compound  symmetry  theory  result
CdHg2SeS2  Cmc2_1  r2SCAN+rVV10  C11 77.3 GPa; C12 51.6 GPa; C13 45.3 GPa; C22 76.7 GPa; C23 45.8 GPa; C33 89.6 GPa
Co2AgTe4  Fd-3m  DFT (r2SCAN)  EFG asymmetry (Te) 0.00
SnPd6TeS  I4mm  DFT (r2SCAN)  shear modulus of elasticity 32.4 GPa; Young's modulus (Y) 88.9 GPa; Poisson coefficient 0.37; ρ 9.59 g/cm^3; bulk modulus of elasticity 117 GPa; Ranganathan–Ostoja-Starzewski anisotropy index 0.09
CuIrMg3  Cmcm  DFT (r2SCAN)  L* 80; redness (a*) 5; CIE b* 3; C* 5
C22H18O8Zn  C2  r2SCAN+rVV10  C44 8.6 GPa; C55 4.4 GPa; C66 2.9 GPa; C15 2.9 GPa; C25 -1.4 GPa; C35 -0.9 GPa
Sc8Se  P-62m  DFT (r2SCAN)  volume-normalised absorption cross-section of a small spherical particle in water over 400–700 nm 20 μm²/μm³; volume-normalised absorption cross-section of a small spherical particle in water over 700–1350 nm 5.0 μm²/μm³
Zr4GdLa3O14  R-3m  DFT (r2SCAN)  hole effective mass m_h* in the (001) plane 2.0 m_0; effective mass of holes in the c direction 2.5 m_0
TaBiSr2O6  P4mm  DFT (r2SCAN)  hole effective mass m_h* in the (001) plane 7.4 m_0; effective mass of holes in the c direction 0.16 m_0
Os4SmB4  P4_2/n  DFT (r2SCAN)  mean Bader atomic volume of samarium 17.1 Å^3; mean Bader atomic volume of osmium 16.4 Å^3; mean Bader atomic volume of boron 7.9 Å^3
PtIrSi2  Pmc2_1  DFT (r2SCAN)  density of electronic states at ε_F 0.13 per eV per atom
Bi7Ti4TaO21  C2  r2SCAN shifted to the HSE06 gap  threshold energy for direct absorption of 1 per micrometer 4.21 eV; theoretical absorption onset relative to the band gap 0.33 eV; threshold energy for direct absorption of 10 per micrometer 4.66 eV; direct contribution to the absorption coefficient at 589 nm 0.00 per μm; ideal solar cell efficiency for a 0.5 μm thick absorber with direct absorption only 0.0 %
Ca3YTi4O12  Pm  r2SCAN+U  relative change in magnetic moment per unit volumetric strain, (dM/M)/(dV/V) 0.54; bulk modulus of elasticity 194 GPa